Calculated properties

Within PET-MAD-S 1.6 (machine-learned potential), Ga2AlN2P (P3m1) is found to have a volume of 13.7 Å³ per atom. Within PBE+U, beryllium ferrite (BeFe₂O₄) (No. 62) is found to have an energy of formation of -2.10 eV per atom. Within DFT-HSE06, ilmenite nickel titanium trioxide (No. 148) (R-3 order with 25% unlike pairs) is found to have a largest spin moment on one atom of 1.713 μB. In experiments on NiTiO3 (trigonal, R-3), the ordered moment is 2.2 μB (for Ni, 4.2 K). Within MACE-MPA-0 (machine-learned potential), NiMgO₂ (No. 123) is found to have a shear modulus (Hill average) of 107.9 GPa, a Young's modulus (Hill average) of 266.1 GPa, a highest zone-centre vibration of the computed cell of 504.8 cm⁻¹, a Poisson's ratio (Hill average) of 0.233, a longitudinal speed of sound in a polycrystal of 7.916 km/s and a transverse speed of sound in a polycrystal of 4.668 km/s. A nanosheet of MoWS₃Se (-2% uniaxial strain in its plane, at right angles to a shortest lattice vector) was studied in revTPSS (remark: doubtful), where its electron affinity equals 4.12 eV. Within evGW0@r²SCAN, GaMgF₅ (No. 15) (-2.4% biaxial strain in the (100) plane) is found to have a calculated band gap of 10.78 eV. AgGdOTe (No. 129) was studied in PBEsol+U+SOC, where its hole mass (harmonic mean over directions) equals 0.281 m_e, its largest spin moment on one atom equals 6.816 μB and its largest orbital moment on one atom, in size equals 0.009 μB. Pt₅Cr (No. 123) (+1% biaxial strain in the (001) plane) was studied in DFT-PBEsol (remark: doubtful), where its largest spin moment on one atom equals 0.527 μB and its magnetocrystalline anisotropy (positive for an easy axis) equals 0.013 meV/atom. HoNaRbKF₆ (No. 129) was studied in SevenNet-l3i5 (machine-learned potential), where its energy of formation equals -3.33 eV per atom. MgGaScSe2STe (P1) was studied in DFT-PBEsol, where its mean electron mass equals 0.58 electron masses. RuRh2Al3 (P-3m1) was studied in DFT-HSE06, where its volume equals 13.0 Å³ per atom. Sr₂Cs₂PAs (No. 99) (-0.75% biaxial strain in the (001) plane) was studied in DFT-PBEsol, where its energy relative to the unstrained cell equals 0.508 meV/atom and its mean in-plane stress, positive in tension equals -0.255 GPa. BeTl2GeTe4 (I-42m) (I-42m order with 33% unlike pairs) was studied in DFT (LDA) (remark: doubtful: it includes the strain energy of another functional's geometry), where its energy relative to the I-42m order with 100% unlike pairs equals 29.35 meV/atom. GaB3N4 (Imm2) was studied in HSE06@PBE, where its calculated smallest direct gap equals 3.625 eV. Within DFT-PBEsol, Mo₆BaKS₆ (No. 174) is found to have a volume of 20.0 Å³ per atom. Within PBEsol+DMFT, MnIr4Ge6 (I-42m) (on the lattice of MnCo4Ge6) is found to have a largest lasting moment of a d shell in the paramagnet of 3.929 μB and a largest instantaneous moment of a d shell of 4.020 μB.